{"formula": "aqueous conversion of [Ba(C2H4O7P2)(H2O)6]²⁻ (distorted capped square antiprismatic, singlet, ligand bound by 3 phosphoryl O, protonated at alcohol O) to [Ba(C2H5O7P2)(OH)(H2O)6]²⁻ (tricapped trigonal prismatic, singlet, ligand bound by 2 phosphoryl O, protonated at alcohol O and phosphoryl O)", "case": "balanced by liquid water; ligand, in any protonation state: 1-hydroxyethane-1,1-diphosphonate", "xc": "ωB97M-V/SMD//B3LYP-D4 with no outer waters", "remark": "not checked against measurements", "standard Gibbs energy change at 25 °C [kJ/mol]": 31.8}
{"formula": "HfVSi", "sg": "P4/nmm", "xc": "r2SCAN", "lattice constant a [Å]": 3.645, "lattice constant c [Å]": 7.148, "experimental value": "a = 3.662, c = 7.135 Å (PbFCl type)"}
{"formula": "amorphous HfO2 layer between (110)-oriented tungsten electrodes with an additional 6.2 oxygen atoms per square nanometre", "case": "Hf atom (bonded to 6 O at 2.04 to 2.43 Å; 3.2 Å into the amorphous HfO2 from the electrode's outer plane) in a stack", "xc": "LAK ΔSCF on r2SCAN geometries", "remark": "atoms' shifts narrowly missed their lab check; one small model of the interface; the stack has a lower, rebuilt form; a final state screened by an electron from the metal, up to 1 eV under the poorly screened one; the oxide's binding energies are probably too high", "difference of the Hf 4f binding energy from that of gaseous HfF4 (the solid's counted from the Fermi level, and the gas's from the vacuum level) [eV]": -8.14}
{"formula": "(0001) face of beta-Si3N4 carrying 6.0 NH2 sites and 6.0 NH sites per nm²", "case": "band of the symmetric Mo-Cl stretch of Cl bonded to Mo (one mode per cell) at the reacting site after the step N-H* + MoCl5 → N-MoCl4* + HCl, supercell cross-section 1.5 nm²", "xc": "r2SCAN+rVV10", "remark": "such values missed their lab check in r2SCAN+rVV10; the product may have lower forms; less sure, as it couples to atoms that were held", "harmonic wavenumber [cm-1]": 346, "harmonic wavenumber with D in place of H [cm-1]": 345}
{"formula": "electron-attachment-induced cleavage of vapor-phase BH2Br into neutral BH2 and the atomic bromine anion", "xc": "B2GP-PLYP-D3(BJ)//ωB97X-D3(BJ)", "remark": "not checked against measurements", "thermochemical threshold energy at 0 K [eV]": 1.23}
{"formula": "SiH4* on Si-terminated t-MoSi2(112)", "xc": "optB88-vdW//rev-vdW-DF2", "remark": "the same calculation in rev-vdW-DF2 missed its lab check", "adsorption energy (negative if bound) [eV]": -0.28}
{"formula": "WO2(OH)-OWO2OH + NH2OH(aq) (W–O cleavage, attack via the etchant's O, WO3 cluster model)", "case": "microsolvated by 3 extra waters, 1 mol/L etchant, metal binds the entering ligand first", "xc": "LC-ωPBE-D3(BJ)/SMD//B3LYP-D4", "remark": "this method missed its lab check; rough, as its top isn't a saddle; B3LYP-D4 and ωB97M-V disagree, so the saddle may be misplaced; the metal has fewer neighbors than in many solids, so may react far more easily than its film; the metal may hold too few waters; ωB97M-V's barriers on metals are below measured ones; forms with a further bridge, which can be much lower, were left out", "Gibbs energy barrier at 25 °C (largest rise from the reactants or any minimum reached first) [kJ/mol]": 67.6, "log10 of the Eyring rate per bond in s⁻¹ (25 °C, 1 mol/L of etchant)": 1.0}
{"formula": "MgCp2 adsorbed on 4H-SiC(0001), with one OH on each top Si atom", "case": "associative (non-dissociative) adsorption at 1.02 nm⁻²", "xc": "HSE06-D3//r2SCAN+rVV10", "remark": "not checked against measurements; an idealized termination", "adsorption energy (negative if bound) [eV]": -0.53}
{"formula": "BN", "sg": "F-43m", "case": "O on N's site next to a vacancy of B, charge -2, atom: O with 3 B at 1.52 Å, part of the defect", "xc": "r2SCAN", "Bader charge of O (ground state) [e]": -1.59}
{"formula": "Si(111) with adsorbed H covering the rest of the surface", "case": "band of the Si-Si stretch of SiH3 bonded to Si (mixed with the motion of the slab's own bonds; one mode per cell) at the reacting site after the step SiH4(g) → SiH3* + H* (at two neighbouring top atoms (bare Si and bare Si)), supercell cross-section 1.2 nm²", "xc": "PBEsol", "remark": "the product may have lower forms", "mean length of the stretching bonds [Å]": 2.342}
{"formula": "gas-phase reaction Pt(OAc)2 → Pt(OAc) + OAc", "xc": "PBE0-D3(BJ)", "Pt-O distance to the leaving ligand in the reactant [Å]": 2.034, "total Wiberg-Mayer bond order to the leaving ligand": 0.86, "Bader charge on the leaving ligand in the reactant [e]": -0.45, "electronic dissociation energy to unrelaxed fragments [kJ/mol]": 481}
{"formula": "a-In–Ga–Zn–O with cation ratio In:Ga:Zn = 4:1:1", "case": "O atom (bonded to 2 In and 1 Ga at 1.83 to 2.17 Å), no defects, quench #4", "xc": "HSE06 on r2SCAN geometries", "remark": "such values missed their lab check; a learned potential made the glass", "quadrupole coupling C_Q of ¹⁷O [MHz]": 4.98}